HSE06 with spin-orbit coupling where it matters, at 300 K gives BeK4P2 (R-3m, #166) a hole density-of-states effective mass (HSE06) of 15.70 m0.
HSE06 with spin-orbit coupling where it matters, at 300 K gives AgCd2GaS4 (Pmn21) a hole density-of-states effective mass (HSE06) of 1.37 m0.
HSE06 with spin-orbit coupling where it matters, at 300 K gives GaAgGeSe4 (I-4, #82) (carriers: holes) a hole density-of-states effective mass (HSE06) of 1.25 m0.
HSE06 with spin-orbit coupling where it matters, at 300 K predicts that barium trisulfide (P-42_1m, #113) (carriers: holes) has a hole density-of-states effective mass (HSE06) of 1.54 m0.
HSE06 with spin-orbit coupling where it matters, at 300 K gives Zn2OSe (I-42d, #122) a hole density-of-states effective mass (HSE06) of 5.21 m0.
HSE06 with spin-orbit coupling where it matters, at 300 K predicts that In5KS8 (Cm, #8) has a hole density-of-states effective mass (HSE06) of 2.95 m0.
hybrid DFT (HSE06) predicts that InGaN2 (Pna21) has a hole density-of-states effective mass (HSE06) of 2.04 m0, a valence band complexity factor N_v*K* from HSE06 of 1.7, a smallest principal hole effective mass (HSE06) of 1.34 m0, a largest eigenvalue of the HSE06 hole effective mass tensor of 1.54 m0, a HSE06 minimum direct VB1–VB2 splitting near the VBM of 0.01 eV and an assured hole Fermi surface complexity factor (HSE06) of 1.7.
HSE06 with spin-orbit coupling where it matters, at 300 K gives Zn2GeS4 (I-4) a hole density-of-states effective mass (HSE06) of 1.34 m0 and a m*_DOS,e (HSE06) of 0.27 m0.
HSE06 with spin-orbit coupling where it matters, at 300 K predicts that ZnBe2S3 (Cc) has a hole density-of-states effective mass (HSE06) of 1.09 m0.
HSE06 with spin-orbit coupling where it matters, at 300 K predicts that AgMgInSe3 (Cm) has a hole density-of-states effective mass (HSE06) of 2.23 m0.
HSE06 with spin-orbit coupling where it matters, at 300 K gives defect chalcopyrite cadmium indium telluride (carriers: holes) a hole density-of-states effective mass (HSE06) of 0.37 m0.
HSE06 with spin-orbit coupling where it matters, at 300 K predicts that Y2CaO4 (Cmce, #64) has a hole density-of-states effective mass (HSE06) of 3.35 m0.
HSE06 with spin-orbit coupling where it matters, at 300 K gives Zn2Si2AsP3 (C2, #5) a hole density-of-states effective mass (HSE06) of 0.46 m0.
HSE06 with spin-orbit coupling where it matters, at 300 K predicts that RuCoSrO5 (C2/c, #15) (remark: without spin-orbit coupling) has a hole density-of-states effective mass (HSE06) of 3.83 m0.
HSE06 with spin-orbit coupling where it matters, at 300 K gives La2CaO4 (Cmce, #64) a hole density-of-states effective mass (HSE06) of 1.71 m0.
HSE06 with spin-orbit coupling where it matters, at 300 K gives α-silver antimony disulfide (C2/c, #15) a hole density-of-states effective mass (HSE06) of 2.50 m0.
HSE06 with spin-orbit coupling where it matters, at 300 K gives ZnBeTe2 (I-42d) a hole density-of-states effective mass (HSE06) of 0.70 m0.
HSE06 with spin-orbit coupling where it matters, at 300 K predicts that Ga2SbSe4 (P4/nnc, #126) has a hole density-of-states effective mass (HSE06) of 2.16 m0.
hybrid DFT (HSE06) gives rhombohedral germanium monotelluride a hole density-of-states effective mass (HSE06) of 0.83 m0, a valence band complexity factor N_v*K* from HSE06 of 8.3, a smallest principal hole effective mass (HSE06) of 0.19 m0, a largest eigenvalue of the HSE06 hole effective mass tensor of 0.25 m0, a HSE06 minimum direct VB1–VB2 splitting near the VBM of 1.40 eV and an assured hole Fermi surface complexity factor (HSE06) of 8.3.
HSE06 with spin-orbit coupling where it matters, at 300 K predicts that Ga5As3S3 (Pmm2, #25) has a hole density-of-states effective mass (HSE06) of 0.91 m0.
HSE06 with spin-orbit coupling where it matters, at 300 K gives Zn2OS (I-42d, #122) a hole density-of-states effective mass (HSE06) of 1.78 m0.
HSE06 with spin-orbit coupling where it matters, at 300 K gives AgAsO2 (Pbca) (carriers: holes) a hole density-of-states effective mass (HSE06) of 9.53 m0.
HSE06 with spin-orbit coupling where it matters, at 300 K predicts that Sb4Te3Se3 (Cm, #8) has a hole density-of-states effective mass (HSE06) of 0.29 m0.
HSE06 with spin-orbit coupling where it matters, at 300 K gives AlCuSeS (I2_12_12_1, #24) a hole density-of-states effective mass (HSE06) of 1.15 m0.
HSE06 with spin-orbit coupling where it matters, at 300 K predicts that RhAgS2 (P2_1/m, #11) has a hole density-of-states effective mass (HSE06) of 5.40 m0.
HSE06 with spin-orbit coupling where it matters, at 300 K gives CdMgO2 (R-3m, #166) a hole density-of-states effective mass (HSE06) of 9.53 m0 and a m*_DOS,e (HSE06) of 0.26 m0.
HSE06 with spin-orbit coupling where it matters, at 300 K gives AgIn5Se4S4 (P-42m) a hole density-of-states effective mass (HSE06) of 3.86 m0.
hybrid DFT (HSE06) gives Ga3BN4 (Cm, #8) a hole density-of-states effective mass (HSE06) of 1.07 m0, a valence band complexity factor N_v*K* from HSE06 of 1.7, a smallest principal hole effective mass (HSE06) of 0.34 m0, a largest eigenvalue of the HSE06 hole effective mass tensor of 2.14 m0, a HSE06 minimum direct VB1–VB2 splitting near the VBM of 0.16 eV and an assured hole Fermi surface complexity factor (HSE06) of 1.7.
HSE06 with spin-orbit coupling where it matters, at 300 K gives Ag2HgSnSe2S2 (C2) a hole density-of-states effective mass (HSE06) of 0.81 m0.
HSE06 with spin-orbit coupling where it matters, at 300 K gives Ti8O13 (P-1, #2) (carriers: holes) (remark: without spin-orbit coupling) a hole density-of-states effective mass (HSE06) of 3.66 m0.
HSE06 with spin-orbit coupling where it matters, at 300 K predicts that GaOF (Pmn2_1, #31) has a hole density-of-states effective mass (HSE06) of 2.29 m0.
HSE06 with spin-orbit coupling where it matters, at 300 K gives inverse spinel dizinc stannate (P4_122, #91) (carriers: holes) a hole density-of-states effective mass (HSE06) of 15.88 m0.